Simulation summary

1. Langmuir–Hinshelwood step Al(CH$_3$)$_3$Cl* + MoO$_2$Cl* → Al(CH$_3$)$_2$Cl* + MoO$_2$(CH$_3$)Cl* on Mo(321): r2SCAN+rVV10//rev-vdW-DF2 (remark: the same calculation in rev-vdW-DF2 missed its lab check; close to its periodic image, so may depend on the cell's size; the barrier may be far too high, as the path may not begin at the reactant's lowest pose; only an estimate, as no saddle converged) transition-state energy relative to the separately adsorbed reactants 0.21 eV
2. cyclo[CH(O)CH$_2$CHCHCHCH]_ad + O_ad → cyclo[CH(O)CHCHCHCHCH]_ad + OH_ad on the (111) surface of Rh: r2SCAN+rVV10//rev-vdW-DF2 (remark: the same calculation in rev-vdW-DF2 missed its lab check; a lower path, on which other bonds change too, may exist; the slab's lower magnetic state isn't used) transition-state energy relative to the separately adsorbed reactants 1.38 eV
3. the reaction CH3C(O)NC* + O* → CH2C(O)NC* + OH* on Ru(10-15): r2SCAN+rVV10//rev-vdW-DF2 (remark: the same calculation in rev-vdW-DF2 missed its lab check; the barrier may be too low, as DFT didn't follow the whole path) transition-state energy relative to the separately adsorbed reactants 1.46 eV
4. the reaction Ir(CH2CHCH2)2* + H* → Ir(CH2CHCH2)* + CH3CHCH2* on Ir(211): rev-vdW-DF2 (remark: this method missed its lab check) transition-state energy relative to the separately adsorbed reactants 1.15 eV